Simulation summary

Compound; Symmetry; Functional; Result
F₅KW; C2/c; r2SCAN+U; "mean Bader basin volume (K) 19.8 Å³; mean Bader basin volume (W) 11.7 Å³; mean Bader basin volume (F) 16.9 Å³"
ScF3; P6/mmm; r2SCAN; "mean Bader basin volume (Sc) 8.2 Å³; mean Bader basin volume (F) 16.5 Å³"
Cr₂PdPt₉; P4/mmm; r2SCAN; "mean Bader basin volume (Cr) 9.4 Å³; mean Bader basin volume (Pd) 13.7 Å³; mean Bader basin volume (Pt) 16.3 Å³"
Se₄Sn₅Te; C2/m; r2SCAN+rVV10; "mean Bader basin volume (Sn) 24.0 Å³; mean Bader basin volume (Te) 36.1 Å³; mean Bader basin volume (Se) 30.3 Å³"
YScMg2Ag4; R-3m; r2SCAN; "mean Bader basin volume (Y) 15.9 Å³; mean Bader basin volume (Sc) 12.0 Å³; mean Bader basin volume (Mg) 6.9 Å³; mean Bader basin volume (Ag) 29.6 Å³"
CaMn₂Si₂; I4/mmm; r2SCAN; "mean Bader basin volume (Ca) 13.3 Å³; mean Bader basin volume (Mn) 14.6 Å³; mean Bader basin volume (Si) 22.7 Å³"
CoHfRhZr; F4̄3m; r2SCAN; "mean Bader basin volume (Hf) 14.1 Å³; mean Bader basin volume (Zr) 13.7 Å³; mean Bader basin volume (Co) 17.2 Å³; mean Bader basin volume (Rh) 23.0 Å³"
Ba₄Nb₂O₁₂Tc; R3m; r2SCAN; "mean Bader basin volume (Ba) 21.6 Å³; mean Bader basin volume (Nb) 9.1 Å³; mean Bader basin volume (Tc) 9.3 Å³; mean Bader basin volume (O) 13.0 Å³"
Ga₇Pd₁₂Sr₂; P6̄; r2SCAN; "mean Bader basin volume (Sr) 17.7 Å³; mean Bader basin volume (Pd) 18.8 Å³; mean Bader basin volume (Ga) 13.7 Å³"
BiCGeY₄; Cmcm; r2SCAN; "mean Bader basin volume (Y) 17.3 Å³; mean Bader basin volume (Ge) 43.1 Å³; mean Bader basin volume (C) 18.0 Å³; mean Bader basin volume (Bi) 46.5 Å³"
Ti6Ru5Ir; Immm; r2SCAN; "mean Bader basin volume (Ti) 9.0 Å³; mean Bader basin volume (Ru) 19.4 Å³; mean Bader basin volume (Ir) 22.0 Å³"
CGa₂Ru₂Y; P4/mmm; r2SCAN; "mean Bader basin volume (Y) 15.5 Å³; mean Bader basin volume (Ru) 16.5 Å³; mean Bader basin volume (Ga) 16.5 Å³; mean Bader basin volume (C) 10.0 Å³"
SmNiGa; Pnma; r2SCAN; "mean Bader basin volume (Sm) 18.7 Å³; mean Bader basin volume (Ni) 17.8 Å³; mean Bader basin volume (Ga) 18.8 Å³"
GaNa₅Sn₂; P2₁/m; r2SCAN; "mean Bader basin volume (Na) 12.6 Å³; mean Bader basin volume (Ga) 41.4 Å³; mean Bader basin volume (Sn) 69.3 Å³"
Br₆InK₃; P2₁/c; r2SCAN+rVV10; "mean Bader basin volume (K) 21.9 Å³; mean Bader basin volume (In) 15.1 Å³; mean Bader basin volume (Br) 42.0 Å³"
BaGa₂Pd₂; C2/c; r2SCAN; "mean Bader basin volume (Ba) 27.0 Å³; mean Bader basin volume (Pd) 23.2 Å³; mean Bader basin volume (Ga) 19.1 Å³"
Pd₈ScTi₂; C2/m; r2SCAN; "mean Bader basin volume (Sc) 10.0 Å³; mean Bader basin volume (Ti) 9.5 Å³; mean Bader basin volume (Pd) 17.5 Å³"
AuPoSb; C2/c; r2SCAN+rVV10; "mean Bader basin volume (Au) 25.3 Å³; mean Bader basin volume (Sb) 27.0 Å³; mean Bader basin volume (Po) 32.5 Å³"
C3HI2NS; P21/c; r2SCAN+rVV10; "mean Bader basin volume (C) 10.5 Å³; mean Bader basin volume (H) 6.8 Å³; mean Bader basin volume (N) 15.2 Å³; mean Bader basin volume (S) 26.0 Å³; mean Bader basin volume (I) 44.2 Å³"
As₄CrMn₂; C2/m; r2SCAN; "mean Bader basin volume (Cr) 10.8 Å³; mean Bader basin volume (Mn) 11.3 Å³; mean Bader basin volume (As) 23.3 Å³"
Ta3GeB; Cmcm; r2SCAN; "mean Bader basin volume (Ta) 14.8 Å³; mean Bader basin volume (Ge) 18.7 Å³; mean Bader basin volume (B) 11.9 Å³"
elpasolite F₆HoKRb₂; Fm3̄m; r2SCAN; "mean Bader basin volume (Rb) 29.5 Å³; mean Bader basin volume (K) 17.6 Å³; mean Bader basin volume (Ho) 12.6 Å³; mean Bader basin volume (F) 18.5 Å³"
AuTe₃Y₄; Cmmm; r2SCAN+rVV10; "mean Bader basin volume (Y) 16.8 Å³; mean Bader basin volume (Au) 38.7 Å³; mean Bader basin volume (Te) 40.6 Å³"
YAg(CO3)2; C2/c; r2SCAN; "mean Bader basin volume (Ag) 21.1 Å³; mean Bader basin volume (Y) 12.1 Å³; mean Bader basin volume (C) 2.9 Å³; mean Bader basin volume (O) 14.0 Å³"
InPt₇Sb₂; I4/mmm; r2SCAN; "mean Bader basin volume (Pt) 19.2 Å³; mean Bader basin volume (In) 12.8 Å³; mean Bader basin volume (Sb) 16.6 Å³"
AgBa₃Ga₄; Pmmn; r2SCAN; "mean Bader basin volume (Ba) 31.2 Å³; mean Bader basin volume (Ag) 25.6 Å³; mean Bader basin volume (Ga) 31.0 Å³"
AlFe₃; I4/mmm; r2SCAN; "mean Bader basin volume (Fe) 13.7 Å³; mean Bader basin volume (Al) 7.3 Å³"
La₅Mo₄O₁₆; P1; r2SCAN+U; "mean Bader basin volume (La) 18.0 Å³; mean Bader basin volume (Mo) 10.1 Å³; mean Bader basin volume (O) 12.7 Å³"
Na3NiO3; P-1; r2SCAN+U; "mean Bader basin volume (Na) 8.9 Å³; mean Bader basin volume (Ni) 11.1 Å³; mean Bader basin volume (O) 18.8 Å³"
AgAl₆Zn; Amm2; r2SCAN; "mean Bader basin volume (Ag) 21.3 Å³; mean Bader basin volume (Zn) 16.7 Å³; mean Bader basin volume (Al) 15.1 Å³"
Br₆NpSn; P3̄1c; r2SCAN+U; "mean Bader basin volume (Np) 19.8 Å³; mean Bader basin volume (Sn) 23.6 Å³; mean Bader basin volume (Br) 39.2 Å³"
CdCl₄Cu; C2/c; r2SCAN+U+rVV10; "mean Bader basin volume (Cu) 11.0 Å³; mean Bader basin volume (Cd) 15.7 Å³; mean Bader basin volume (Cl) 27.4 Å³"